r2SCAN+rVV10 run on tetragonal TiH2(112) covered by cubic NbN(100), coincidence cell 2 finished: work of separation = 2.63 J/m², shortest distance across = 2.01 Å, contact potential = -0.119 eV
r2SCAN+rVV10 run on hexagonal TaS2(0001) covered by hexagonal Mg(0001) finished: work of separation = 1.57 J/m², shortest distance across = 2.43 Å, contact potential = -2.24 eV
r2SCAN+rVV10 run on cubic ZnS(100) covered by orthorhombic PdSi(011) (remark: this method failed a lab check: work of separation) finished: work of separation = 1.06 J/m²
r2SCAN+rVV10 run on cubic Lu2Sn2O7(110) covered by tetragonal InGaP2(100) [zincblende (110)] finished: work of separation = 0.946 J/m², shortest distance across = 1.63 Å, interface dipole = 0.762 eV
r2SCAN+rVV10 run on cubic GaP(110) covered by orthorhombic YScO3(100) finished: work of separation = 1.39 J/m², shortest distance across = 1.93 Å, interface dipole = -1.34 eV
r2SCAN+rVV10 run on hexagonal GaS(0001) covered by TiO2(100) [P42/mnm] finished: work of separation = 0.260 J/m², shortest distance across = 3.13 Å, interface dipole = 0.108 eV
r2SCAN+rVV10 run on R-3 NaBiO3(0001) on P63/mmc WSe2(0001) finished: work of separation = 0.340 J/m², shortest distance across = 3.10 Å, interface dipole = -0.352 eV
r2SCAN+rVV10 run on hexagonal WS2(0001) covered by hexagonal AgCoO2(0001) finished: work of separation = 1.11 J/m², shortest distance across = 2.30 Å, interface dipole = -0.257 eV
r2SCAN+rVV10 run on Fm-3m Pd(100) on Fd-3m Ti2C(100) finished: work of separation = 4.20 J/m², shortest distance across = 2.12 Å, contact potential = 1.34 eV
r2SCAN+rVV10 run on tetragonal CaWO4(001) covered by tetragonal ZrO2(001) finished: work of separation = 2.11 J/m², shortest distance across = 2.27 Å, interface dipole = 0.0497 eV
r2SCAN+rVV10 run on orthorhombic BaTiO3(100) covered by orthorhombic CaZrO3(010) finished: work of separation = 2.94 J/m², shortest distance across = 1.91 Å, interface dipole = -2.09 eV
r2SCAN+rVV10 run on tetragonal CuBSe2(101) covered by tetragonal AgInSe2(101) finished: work of separation = 0.687 J/m², shortest distance across = 2.33 Å, interface dipole = 0.370 eV
r2SCAN+rVV10 run on rhombohedral BaSnF6(11-20) covered by monoclinic MoTe2(001) (remark: this method failed a lab check: work of separation) finished: work of separation = 0.226 J/m²
r2SCAN+rVV10 run on cubic Ba2MgWO6(110) covered by orthorhombic CaSnO3(001), coincidence cell 2 finished: work of separation = 1.17 J/m², shortest distance across = 2.22 Å, interface dipole = -0.332 eV
r2SCAN+rVV10 run on Fm-3m BaF2(110) on Fm-3m CaO(100) finished: work of separation = 0.418 J/m², shortest distance across = 2.59 Å, interface dipole = -0.429 eV
r2SCAN+rVV10 run on Fm-3m PbF2(111) on F-43m CdSe(111)A, fit 4 finished: work of separation = 0.644 J/m², shortest distance across = 2.32 Å, interface dipole = -0.477 eV
r2SCAN+rVV10 run on cubic CaO(100) covered by cubic NdSb(100) (remark: this method failed a lab check: work of separation) finished: work of separation = 0.566 J/m²
r2SCAN+rVV10 run on Fm-3m CaSe(100) on Pm-3m RbGeI3(100) finished: work of separation = 0.357 J/m², shortest distance across = 2.72 Å, interface dipole = -1.34 eV
r2SCAN+rVV10 run on cubic BN(110) covered by hexagonal GaS(0001) finished: work of separation = 0.269 J/m², shortest distance across = 3.34 Å, interface dipole = 0.0534 eV
r2SCAN+rVV10 run on cubic BaZrO3(100) covered by cubic TiIr3(100) (remark: this method failed a lab check: work of separation) finished: work of separation = 2.01 J/m²
r2SCAN+rVV10 run on tetragonal SeO2(100) covered by cubic Mo(110) (remark: this method failed a lab check: work of separation) finished: work of separation = 4.42 J/m²
r2SCAN+rVV10 run on hexagonal YSF(0001) covered by cubic SrF2(111) finished: work of separation = 0.992 J/m², shortest distance across = 2.21 Å, interface dipole = -1.16 eV
r2SCAN+rVV10 run on orthorhombic CsS(011) covered by SiO2(101) [I-42d] finished: work of separation = 0.0814 J/m², shortest distance across = 2.11 Å, interface dipole = 0.738 eV
r2SCAN+rVV10 run on monoclinic Ta2O5(110) covered by cubic CdF2(111), coincidence cell 2 finished: work of separation = 0.932 J/m², shortest distance across = 2.10 Å, interface dipole = -0.403 eV
r2SCAN+rVV10 run on 4H SiC(11-20) covered by rhombohedral GaF3(01-12) finished: work of separation = 2.55 J/m², shortest distance across = 1.64 Å, interface dipole = 3.09 eV
r2SCAN+rVV10 run on tetragonal MgH2(101) covered by hexagonal BeO(10-10) finished: work of separation = 1.58 J/m², shortest distance across = 1.48 Å, interface dipole = -0.126 eV
r2SCAN+rVV10 run on hexagonal GaN(10-10) covered by tetragonal In(001) (remark: this method failed a lab check: work of separation) finished: work of separation = 1.38 J/m²
r2SCAN+rVV10 run on tetragonal LaCuOS(101) covered by trigonal Ag2F(10-10) (remark: this method failed a lab check: work of separation) finished: work of separation = 1.42 J/m²
r2SCAN+rVV10 run on rhombohedral La4Ti3O12(10-14) covered by monoclinic InGa3N4(010) [wurtzite (11-20)] finished: work of separation = 1.69 J/m², shortest distance across = 1.91 Å, interface dipole = 1.49 eV
r2SCAN+rVV10 run on tetragonal ZnGa2S4(100) covered by cubic SrO(100) finished: work of separation = 0.312 J/m², shortest distance across = 3.20 Å, interface dipole = -0.625 eV
r2SCAN+rVV10 run on cubic CsPbF3(110) covered by cubic CuBr(110) finished: work of separation = 0.242 J/m², shortest distance across = 1.98 Å, interface dipole = 0.545 eV
r2SCAN+rVV10 run on hexagonal SrCuAs(10-10) covered by cubic SrS(100) finished: work of separation = 0.846 J/m², shortest distance across = 2.21 Å, interface dipole = -0.973 eV